The etch step (*O)3SiF + HF(g) + NH3(g) → (*O)2SiF2 + *OH + NH3(g) (HF breaking the Si-O back bond, with NH3 as the proton's relay) on α-quartz SiO2(10-10) with 7.6 vicinal silanols per nm² (1.31 nm² cell) was studied in HSE06-D3(BJ)//r²SCAN+rVV10 with a CCSD(T) cluster correction (remark: r2SCAN+rVV10 missed its lab check on barriers; a higher saddle may lie on the way; the reference surface relaxed to a lower form), where its transition-state energy relative to the separated reactants equals 0.08 eV and its reverse barrier from the adsorbed products equals 0.15 eV.